Calculated properties

r2SCAN shifted to the HSE06 gap run on Ge2SiS6 (space group Ibam) finished: refractive index n (λ → ∞) = 2.31, high-frequency dielectric constant ε∞ = 5.34, index of refraction at 589 nm = 2.43, optical anisotropy Δn in the long-wavelength limit = 0.044, optical birefringence at 589 nm = 0.034, Abbe number = 14
r2SCAN shifted to the HSE06 gap run on Ca3SnF2 (space group Cmcm) finished: refractive index n (λ → ∞) = 3.07, high-frequency dielectric constant ε∞ = 9.43, index of refraction at 589 nm = 5.02, optical anisotropy Δn in the long-wavelength limit = 0.469, optical birefringence at 589 nm = 2.132, absorption threshold for vertical transitions at α = 1 μm⁻¹ = 1.74 eV
r2SCAN+U shifted to the HSE06 gap run on Rb3Li2VF8 (space group P-3m1) finished: refractive index n (λ → ∞) = 1.44, high-frequency dielectric constant ε∞ = 2.06, index of refraction at 589 nm = 1.44, optical anisotropy Δn in the long-wavelength limit = 0.000, optical birefringence at 589 nm = 0.001, Abbe number = 86
r2SCAN shifted to the HSE06 gap run on SrGaSnH (space group P3m1) finished: refractive index n (λ → ∞) = 3.61, high-frequency dielectric constant ε∞ = 13.1, index of refraction at 589 nm = 4.65, optical anisotropy Δn in the long-wavelength limit = 0.697, optical birefringence at 589 nm = 1.007, absorption threshold for vertical transitions at α = 1 μm⁻¹ = 1.25 eV
r2SCAN shifted to the HSE06 gap run on Ca2Mg(CO3)3 (space group P31c) finished: refractive index n (λ → ∞) = 1.62, high-frequency dielectric constant ε∞ = 2.63, index of refraction at 589 nm = 1.64, optical anisotropy Δn in the long-wavelength limit = 0.160, optical birefringence at 589 nm = 0.167, Abbe number = 68
r2SCAN+U shifted to the HSE06 gap run on NiMoF6 (space group R-3) finished: refractive index n (λ → ∞) = 1.65, high-frequency dielectric constant ε∞ = 2.73, index of refraction at 589 nm = 1.69, optical anisotropy Δn in the long-wavelength limit = 0.021, optical birefringence at 589 nm = 0.027, absorption threshold for vertical transitions at α = 1 μm⁻¹ = 2.47 eV
r2SCAN+rVV10 shifted to the HSE06 gap run on SrYAuTe2S (space group Cmcm) finished: refractive index n (λ → ∞) = 2.91, high-frequency dielectric constant ε∞ = 8.48, index of refraction at 589 nm = 3.42, optical anisotropy Δn in the long-wavelength limit = 0.128, optical birefringence at 589 nm = 0.310, absorption threshold for vertical transitions at α = 1 μm⁻¹ = 1.93 eV
r2SCAN+rVV10 shifted to the HSE06 gap run on CsLiSnCl6 (space group P312) finished: refractive index n (λ → ∞) = 1.66, high-frequency dielectric constant ε∞ = 2.77, index of refraction at 589 nm = 1.69, optical anisotropy Δn in the long-wavelength limit = 0.000, optical birefringence at 589 nm = 0.002, Abbe number = 35
r2SCAN shifted to the HSE06 gap run on SrLa3VO8 (space group Cmcm) finished: refractive index n (λ → ∞) = 1.97, high-frequency dielectric constant ε∞ = 3.88, index of refraction at 589 nm = 2.01, optical anisotropy Δn in the long-wavelength limit = 0.025, optical birefringence at 589 nm = 0.027, Abbe number = 32
r2SCAN shifted to the HSE06 gap+SOC run on TlH4Cl (space group C2/m) finished: refractive index n (λ → ∞) = 1.85, high-frequency dielectric constant ε∞ = 3.43, index of refraction at 589 nm = 1.93, optical anisotropy Δn in the long-wavelength limit = 0.272, optical birefringence at 589 nm = 0.333, Abbe number = 14
r2SCAN shifted to the HSE06 gap run on Na2Si2S5 (space group Cmcm) finished: refractive index n (λ → ∞) = 2.04, high-frequency dielectric constant ε∞ = 4.15, index of refraction at 589 nm = 2.10, optical anisotropy Δn in the long-wavelength limit = 0.024, optical birefringence at 589 nm = 0.028, Abbe number = 23
r2SCAN shifted to the HSE06 gap run on Pb2TmSbO6 (space group C2/c) finished: refractive index n (λ → ∞) = 2.23, high-frequency dielectric constant ε∞ = 4.95, index of refraction at 589 nm = 2.30, optical anisotropy Δn in the long-wavelength limit = 0.006, optical birefringence at 589 nm = 0.006, Abbe number = 23